First-principles data

With a mean-field microkinetic model on r²SCAN+rVV10//rev-vdW-DF2 (worse than guessing on published processes), we obtain for thermal ALD of CoSi2 on Si-terminated CoSi2(111) from Co(CH2CHCH2)(CO)3, then Si2H6 (doses: 10 Pa for 2 s then 100 Pa for 10 s, with 5 s purges) (remark: this model missed its lab check; growth from the precursor alone may be false; the model has no sink for the precursor's carbon, so any that stays limits growth; no growth of CoSi2, with solid SiC favoured; that may be false, as this functional puts deposition too far uphill; a gap in growth may be false, as a full layer can jam in the model) a net growth per cycle of cobalt at a deposition temperature of 300 °C of 0.12 atoms/nm² and a net growth per cycle of silicon at a deposition temperature of 300 °C of 0.23 atoms/nm².
Calculations on thermal AB-cycle ALD of CoSi (A = CoH(PF3)4, B = SiH3N(CH3)2) on Co/Si-terminated CoSi(100) (doses: 10 Pa for 2 s then 100 Pa for 10 s, with 5 s purges) with a mean-field microkinetic model on r²SCAN+rVV10//rev-vdW-DF2 (worse than guessing on published processes) (remark: this model missed its lab check; growth from the precursor alone may be false; saturation is unsure, as dense layers rebuild the surface; the slab's lower magnetic state isn't used; no growth of CoSi, with solid C favoured; that may be false, as this functional puts deposition too far uphill) yield a net growth per cycle of cobalt at a deposition temperature of 400 °C of 0.00 atoms/nm² and a net growth per cycle of silicon at a deposition temperature of 400 °C of 0.00 atoms/nm².